Computed values

Crystal  Symmetry  Case  Theory  Remark  Result
amorphous multicomponent oxide with In, Ga and Zn cations in a mole ratio of 4:1:1  -  In atom (bonded to 6 O; 2.90 Å from the defect) at an O vacancy holding one H (charge -1; as H on metal; the missing O was bonded to 2 In and 1 Ga; nearest metals In at 1.7 Å, In at 1.8 Å, In at 2.1 Å, In at 3.0 Å and In at 3.6 Å)  HSE06 on r2SCAN geometries  such values missed their lab check, which had only other elements; a learned potential made the glass; it may ionize in a larger cell; metals trap two of the electrons, and in HSE06 such forms are almost never as stable as charge +1; the sign means little, as η is near 1  QCC C_Q for In-115 145 MHz
amorphous In-Ga-Zn oxide (In:Ga:Zn = 5:1:3)  -  Zn atom (bonded to 5 O at 1.98 to 2.30 Å), defect-free, quenched sample 2  r2SCAN with semicore states  such values missed their lab check; a learned potential made the glass  C_Q(⁶⁷Zn) -8.5 MHz
c-Ge (Fd-3m) at a substitutional As doping level of 3.4×10²⁰ cm⁻³ (atomic fraction 0.781%)  -  periodic charge-neutral doping, pristine r2SCAN lattice constants, SOC not included, using the L-valley conduction band edge  DFT (r2SCAN)  the same calculation in HSE06 missed its lab check; the band edge that is followed isn't the host's outermost in this method  calculated change in Eg on adding as many electrons to the undoped host in jellium -0.003 eV
the gas-phase dissociative ionization e⁻ + AlMe3(PH3) → AlMe3 + PH3⁺ + 2 e⁻  -  -  r2SCAN-D4//ωB97X-D3(BJ)  not checked against measurements  0 K thermochemical threshold energy 10.12 eV
hydroxylated monoclinic ZrO2(-111), with 4.5 bridging OH per nm²  -  reaction O-[C5H13O2Si]* + MoO2Cl2 → O-MoOCl2(O[C5H13O2Si])* at a full inhibitor layer of trimethoxy(propyl)silane (bound by Si(nPr)(OMe)3 + H* → SiC5H13O2* + CH4O; 2.3 per nm²), 1.33 nm² cell  HSE06-D3(BJ)//r2SCAN+rVV10  not checked against measurements; other bonds change too  reaction energy from the separated reactants to the adsorbed products -0.52 eV
reaction Mo(PhEt)* → Mo(cyclo[C(CHCH3)CHCHCHCHCH])* + H* on Mo(111)  -  PhEt: ethylbenzene  r2SCAN+rVV10//rev-vdW-DF2  this method puts whole depositions too far uphill  energy of reaction with all species adsorbed separately -0.28 eV
the gas-phase dissociative ionization e⁻ + SeCl(NMe2) → SeCl⁺ + NMe2 + 2 e⁻  -  -  B2GP-PLYP-D3(BJ)//ωB97X-D3(BJ)  not checked against measurements  0 K thermochemical threshold energy 11.63 eV
non-crystalline In-Ga oxide of metal composition In:Ga = 1:1  -  In atom (bonded to 5 O; 3.20 Å from the defect) at interstitial H (charge -1; as H on metal; nearest metals Ga at 1.6 Å, Ga at 2.0 Å, Ga at 2.8 Å, In at 3.2 Å and In at 3.2 Å)  DFT (r2SCAN)  not checked against measurements; a learned potential made the glass; usually not the lowest form at this charge; without the cell's charged background, about 0.2 eV higher per unit of positive charge; with the core hole its sign may differ  initial-state In 1s binding energy relative to the average for indium in the defect-free film 0.58 eV; In 1s BE shift (initial state only, same atom, defective minus pristine) -0.06 eV
Si(111):Br with one Br per top Si  -  etch step (*Si)3SiBr + HBr(g) → (*Si)2SiBr2 + *SiH (HBr breaking the Si-Si back bond), 1.15 nm² surface cell  RPBE//r2SCAN+rVV10  r2SCAN+rVV10 missed its lab check on barriers; a lower path may exist  Ea from the adsorbed state 4.60 eV; saddle-point energy relative to the separated reactants 4.66 eV; reverse barrier 1.33 eV; overall energy barrier (largest energy rise from any state to any later state) 4.66 eV
the reaction SiCl2N(CH3)2* → N(CH3)2* + SiCl2* on Co/Si-terminated CoSi(100)  -  -  rev-vdW-DF2  this method missed its lab check  transition-state energy relative to the adsorbed reactant 0.84 eV
α-quartz SiO₂  No. 154  C(Si)–C(O), charge +2, C1 symmetry, local vibrational mode: the highest of 4  RPBE at r2SCAN's lattice  its lab check passed, but had no case like this  ν_harm 1571 cm⁻¹
amorphous Ta₂O₅ surface bearing 4.7 OH groups per nm²  -  reaction Ru(tmm)(CO)3 → Ru(tmm)(CO)2* + CO (Ru(tmm)(CO)3 = tricarbonyl(trimethylenemethane)ruthenium) at a full inhibitor layer of bis(dimethylamino)dimethylsilane (bound by SiMe2(NMe2)2 + H* → SiC4H12N* + C2H7N; 3.1 per nm²), surface cell area 1.27 nm², p = 10 Pa  transition-state theory on r2SCAN+rVV10  not checked against measurements; from a constrained structure, not a true saddle; one patch of a glass that a learned potential made; the slab has a lower form; with estimated vibrations  log10 of the first-order pre-exponential factor for reaction of the adsorbed species in s⁻¹ at 250 °C 12.8; common logarithm of the forward reaction rate coefficient (per second, from the adsorbed state) at 250 °C -28.3
interstitial molecular O₂ in amorphous Ga₂O₃  -  site next to a void, relaxing at q = 0 to triplet O₂ with no O–metal bonds, Fermi level at the CBM, referenced to gas-phase O₂  HSE06 (relaxed in HSE06)  a learned potential made the glass; not checked against measurements, and a related check on crystals missed; without dispersion; one site in one model  formation energy of the defect in the 0 charge state 0.61 eV; formation energy of the defect in the -1 charge state -0.50 eV; formation energy of the defect in the -2 charge state -1.28 eV
gas-phase dissociative ionization e⁻ + CrO2Me2 → CrO2Me⁺ (rearranged) + CH3 + 2 e⁻  -  -  PBE0-D3(BJ)//ωB97X-D3(BJ)  not checked against measurements; the double hybrid and the other functionals disagree  0 K thermochemical threshold energy 9.86 eV
InGaZnO₄ in the amorphous phase  -  In atom (bonded to 6 O; 3.76 Å from the defect) at an O vacancy holding one H (charge -1; as H on metal; the missing O was bonded to 1 In, 1 Ga and 2 Zn; nearest metals Ga at 2.0 Å, In at 2.1 Å, Zn at 2.3 Å, Zn at 2.4 Å and In at 3.6 Å)  DFT (r2SCAN)  not checked against measurements; a learned potential made the glass; it may ionize in a larger cell; metals trap two of the electrons, and in HSE06 such forms are almost never as stable as charge +1; without the cell's charged background, about 0.2 eV higher per unit of positive charge; with the core hole its sign may differ  initial-state In 1s binding energy relative to the average for indium in the defect-free film -0.54 eV; In 1s BE shift (initial state only, same atom, defective minus pristine) -0.28 eV
a shorted capacitor of wurtzite Al0.75Sc0.25N (0001) between Cu(111) electrodes  -  8 cation planes thick, ordered alloy with zigzag chains of the rarer cation, fcc Cu strained to fit the film, abrupt single-domain model  r2SCAN+rVV10  this method missed its lab check; includes any change in the interface's bonding  change in the interfacial barrier EC − EF on ferroelectric switching (P away from minus toward the electrode) -0.08 eV; thick-film-scaled change in the interfacial barrier EC − EF on ferroelectric switching (P away from minus toward the electrode) -0.08 eV; effective screening length λ_eff -0.003 Å